First-principles data

When ScAuAl (P-62c) is calculated with PBEsol, the ρ_calc is 8.219 g/cm³ and the mean nearest-neighbour distance is 2.702 Å.
We ran HSE06+D3 on Br (No. 64) (remark: doubtful) and found that its hole conductivity effective mass (directional harmonic mean) is 2.765 m_0.
When PuSe2 (No. 129) is calculated with M06-SX, the computed band-gap energy is 0.00 eV.
When CdMg7S6Se2 (No. 156) is calculated with r2SCAN, the atomic volume is 23.8 Å^3/atom.
We ran HSE06+D3 on C20F14N4 (P-1) (at 3 GPa) and found that its computed E_g (direct) is 2.490 eV.
When InPF6 (No. 148) is calculated with PBEsol, the computed E_g (direct) is 4.756 eV.
When Pb4HgSeTe4 (No. 139) is calculated with r2SCAN, the ρ_calc is 8.066 g/cm³, the mean nearest-neighbour distance is 2.959 Å, the length of lattice vector a is 4.611 Å, the unit cell dimension c is 31.35 Å and the average of the 6 shortest interatomic distances from the Hg site is 3.120 Å.
When CuAgSbO3 (No. 7) is calculated with r2SCAN, the formation energy is -0.87 eV atom⁻¹.
We ran PBEsol on Mn2PtIn3 (No. 123) and found that its atomic volume is 16.8 Å^3/atom.
We ran r2SCAN on YRu2Hg3 (P6/mmm) (on the lattice of YRu2Zn3) and found that its elastic modulus C13 is 259.1 GPa, its elastic modulus C33 is 599.2 GPa, its elastic modulus C44 is 115.8 GPa, its largest atomic spin magnetic moment is 0.773 μB, its Hill-averaged Poisson ratio is 0.375 and its aggregate compressional wave velocity V_P is 5.518 km s⁻¹.
We ran PBEsol on YAgTe2 (C2/m) and found that its effective mass of electrons is 0.57 m_0.
When Zn3Al2S5Se (No. 146) is calculated with LDA, the hole conductivity effective mass (directional harmonic mean) is 1.226 m_0.
When Sn2ZnCdTe4 (No. 156) (+1% biaxial strain in the (0001) plane) is calculated with HSE06, the computed band-gap energy is 0.54 eV.
We ran OFR2 on PdSi (No. 194) (at 3 GPa) and found that its DOS near E_F (about ±0.2 eV) is 0.454 states/eV per atom, its Fermi velocity averaged over the Fermi surface is 7.188 10⁵ m/s and its relative enthalpy ΔH vs. the Pnma polymorph is 161.8 meV/atom.
When C2H5N3O3 (Cc) (at 4 GPa) is calculated with HISS (remark: doubtful), the hole conductivity effective mass (directional harmonic mean) is 3.526 m_0.
When CeCu2Sn2 (No. 139) is calculated with PBEsol, the magnetic moment per atom is 0.15 μB per atom.
When LiUFe4As4 (No. 65) is calculated with PET-OMat-S (machine-learned potential), the lowest zone-center optical phonon frequency (negative if imaginary) is 61.11 1/cm.
We ran PBEsol+D3(BJ) on C6H9N3S2 (No. 4) (remark: doubtful) and found that its hole conductivity effective mass (directional harmonic mean) is 3.613 m_0.
When CsKNa2Mg4As4 (No. 107) is calculated with TASK (remark: doubtful), the hole conductivity effective mass (directional harmonic mean) is 0.760 m_0.
We ran OFR2 on Mn5Fe2Ni3 (No. 123) (remark: doubtful: it includes the strain energy of another functional's geometry) and found that its formation energy is -0.02 eV atom⁻¹.
When K3MnO4 (I-42m) is calculated with HSE06, the length of lattice vector a is 6.528 Å, the unit cell dimension c is 7.015 Å, the ρ_calc is 2.624 g/cm³ and the mean nearest-neighbour distance is 2.069 Å. Experimentally, K3MnO4 (I-42m) has a = 5.9, c = 8.01 Å (β, powder, X-ray diffraction). Experimentally, K3MnO4 (phase not stated) has a density of 2.78 g/cm³.
When MgCdZn2S4 (No. 121) (+2.25% biaxial strain in the (001) plane) is calculated with PBEsol, the atomic volume is 21.6 Å^3/atom.
When CuAgIn2S3Te (No. 8) is calculated with HSE06, the ρ_calc is 5.185 g/cm³, the mean nearest-neighbour distance is 2.440 Å, the length of lattice vector a is 8.152 Å, the unit cell dimension b is 8.343 Å, the unit cell dimension c is 7.110 Å and the β (conventional cell) is 124.1 °.
We ran r2SCAN on Ti3TaNb2GeSi2 (No. 38) and found that its length of lattice vector a is 3.553 Å, its unit cell dimension b is 11.83 Å, its unit cell dimension c is 6.849 Å, its ρ_calc is 7.375 g/cm³ and its mean nearest-neighbour distance is 2.589 Å.
When In2PSb (No. 115) (at 3 GPa) is calculated with r2SCAN, the length of lattice vector a is 5.422 Å, the unit cell dimension c is 3.162 Å, the ρ_calc is 6.831 g/cm³, the mean nearest-neighbour distance is 2.794 Å, the smallest first-neighbour distance of indium is 2.738 Å and the d_max from In to its first coordination shell is 3.349 Å.
When CrPt4CoP (P4/mmm) is calculated with r2SCAN (remark: doubtful), the elastic modulus C44 is 65.46 GPa, the Hill-averaged Poisson ratio is 0.334, the aggregate compressional wave velocity V_P is 4.563 km s⁻¹, the polycrystalline shear wave velocity is 2.278 km s⁻¹ and the θ_D from elastic constants is 311.2 K.
We ran PBEsol on B4N2PSb (No. 8) and found that its formation energy is -0.05 eV atom⁻¹.
When ZrAu2Al (No. 225) is calculated with HSE06, the atomic volume is 18.0 Å^3/atom.
We ran r2SCAN on TaWV2Se8 (Imm2) (spins ferromagnetic) and found that its DOS near E_F (about ±0.4 eV) is 0.332 states/eV per atom, its spin polarization ratio near the Fermi energy is 1.29 % and its largest atomic spin magnetic moment is 1.122 μB.
We ran HSE06 on ZrNbSe3Te (No. 6) (+1.5% biaxial strain in the (001) plane) and found that its DOS near E_F (about ±0.4 eV) is 0.439 states/eV per atom.
We ran r2SCAN on KCN5O2 (No. 9) (-1.5% biaxial strain in the (001) plane) and found that its atomic volume is 13.6 Å^3/atom.
When C2H8FN4O4P (Cc) (at 1.5 GPa) is calculated with DSH, the computed E_g (direct) is 9.221 eV.